DFT results

filled skutterudite CaFe4Sb12 by r²SCAN => Fe-site μ_spin magnitude (incl. SOC) 1.46 μ_B
triclinic MnAu2F8 in P-1, triclinic by r2SCAN+U+rVV10 => Mn-site μ_spin magnitude (incl. SOC) 3.17 μ_B, Au-site μ_spin magnitude (incl. SOC) 0.25 μ_B
monoclinic Na3Ac2NpTe6 in C2/m, monoclinic by r2SCAN+rVV10 => Np-site μ_spin magnitude (incl. SOC) 3.72 μ_B
triclinic Li2SrNpBr8 in P-1, triclinic by r2SCAN+rVV10 => Np-site μ_spin magnitude (incl. SOC) 2.81 μ_B, net spin magnetic moment including spin–orbit interaction 2.88 μB per formula unit
orthorhombic Gd2(CN2)NI in Cmmm, orthorhombic by r²SCAN => Gd-site μ_spin magnitude (incl. SOC) 6.82 μ_B
monoclinic Rb4OsO4 in C2/m, monoclinic by r²SCAN => Os-site μ_spin magnitude (incl. SOC) 0.78 μ_B
Tl4CdPu3O12 in Im-3m by r²SCAN => Pu-site μ_spin magnitude (incl. SOC) 1.84 μ_B, net spin magnetic moment including spin–orbit interaction 5.64 μB per formula unit
Tl3La2CeS6 in C2/m by r2SCAN+rVV10 => Ce-site μ_spin magnitude (incl. SOC) 0.98 μ_B, net spin magnetic moment including spin–orbit interaction 0.99 μB per formula unit
rhombohedral Rb3Y3PuSe8 in R-3m, rhombohedral by r2SCAN+rVV10 => Pu-site μ_spin magnitude (incl. SOC) 3.98 μ_B, net spin magnetic moment including spin–orbit interaction 3.88 μB per formula unit
monoclinic CuUI6 in C2, monoclinic by r2SCAN+U+rVV10 => U-site μ_spin magnitude (incl. SOC) 1.32 μ_B
trigonal PbMnPtO6 in P-31c, trigonal by r²SCAN => Mn-site μ_spin magnitude (incl. SOC) 2.47 μ_B
monoclinic NpI2Br in C2/m, monoclinic by r2SCAN+rVV10 => Np-site μ_spin magnitude (incl. SOC) 3.63 μ_B, net spin magnetic moment including spin–orbit interaction 3.88 μB per formula unit
FrCrTe2 in R3m by r2SCAN+rVV10 => Cr-site μ_spin magnitude (incl. SOC) 3.27 μ_B, Te-site μ_spin magnitude (incl. SOC) 0.16 μ_B
monoclinic Ba8PtGa2 in C2/m, monoclinic by r2SCAN+rVV10 => Ga-site μ_spin magnitude (incl. SOC) 0.18 μ_B, net spin magnetic moment including spin–orbit interaction 0.55 μB per formula unit
AgPt2O6 in P-31m by r²SCAN => Ag-site μ_spin magnitude (incl. SOC) 0.16 μ_B
hexagonal Hf2Zr6Fe in P-62m, hexagonal by r²SCAN => Fe-site μ_spin magnitude (incl. SOC) 1.40 μ_B
triclinic Mn3Fe2Sb(PO4)6 in P1, triclinic by r2SCAN+U => Mn-site μ_spin magnitude (incl. SOC) 3.31 μ_B, Fe-site μ_spin magnitude (incl. SOC) 3.45 μ_B
monoclinic Fe2SnCl6 in C2/m, monoclinic by r2SCAN+U => Fe-site μ_spin magnitude (incl. SOC) 3.61 μ_B
tetragonal Ra2Fe2OSe2F2 in I4/mmm, tetragonal by r²SCAN => Fe-site μ_spin magnitude (incl. SOC) 3.30 μ_B
orthorhombic LiPuSbS4 in Imma, orthorhombic by r2SCAN+rVV10 => Pu-site μ_spin magnitude (incl. SOC) 3.82 μ_B
monoclinic CmSiS3 in P21/c, monoclinic by r²SCAN => magnitude of the Cm spin magnetic moment with spin-orbit coupling 6.57 μ_B, net spin magnetic moment including spin–orbit interaction 6.84 μB per formula unit
KCr2Te4 in P2/m by r2SCAN+rVV10 => Cr-site μ_spin magnitude (incl. SOC) 3.07 μ_B, Te-site μ_spin magnitude (incl. SOC) 0.16 μ_B, net spin magnetic moment including spin–orbit interaction 5.55 μB per formula unit
monoclinic K3InPa2Te6 in C2/m, monoclinic by r2SCAN+rVV10 => Pa-site μ_spin magnitude (incl. SOC) 0.95 μ_B
monoclinic Fe2CrI8 in Cm, monoclinic by r2SCAN+U+rVV10 => Cr-site μ_spin magnitude (incl. SOC) 3.26 μ_B
Fe4BiSb12 in Im-3 by r²SCAN => Fe-site μ_spin magnitude (incl. SOC) 1.86 μ_B
orthorhombic RuPt2 in Immm, orthorhombic by r²SCAN => Ru-site μ_spin magnitude (incl. SOC) 0.97 μ_B, Pt-site μ_spin magnitude (incl. SOC) 0.16 μ_B, net spin magnetic moment including spin–orbit interaction 1.28 μB per formula unit
cubic Tl4AgNp3O12 in Im-3m, cubic by r2SCAN+U => Ag-site μ_spin magnitude (incl. SOC) 0.20 μ_B, Np-site μ_spin magnitude (incl. SOC) 0.97 μ_B
Sr2MgOsO6 in I4/m by r²SCAN => Os-site μ_spin magnitude (incl. SOC) 0.85 μ_B, net spin magnetic moment including spin–orbit interaction 1.91 μB per formula unit
monoclinic VSb2F8 in C2/c, monoclinic by r2SCAN+U => V-site μ_spin magnitude (incl. SOC) 2.27 μ_B, net spin magnetic moment including spin–orbit interaction 3.00 μB per formula unit
monoclinic Cs2Ag2PuSe4 in C2/m, monoclinic by r2SCAN+rVV10 => Pu-site μ_spin magnitude (incl. SOC) 4.10 μ_B
monoclinic Fr5Ce2F12 in C2/m, monoclinic by r2SCAN+U => Ce-site μ_spin magnitude (incl. SOC) 0.48 μ_B, net spin magnetic moment including spin–orbit interaction 0.97 μB per formula unit
orthorhombic Rb4Np3PuO12 in Fmmm, orthorhombic by r²SCAN => Pu-site μ_spin magnitude (incl. SOC) 3.28 μ_B, net spin magnetic moment including spin–orbit interaction 3.82 μB per formula unit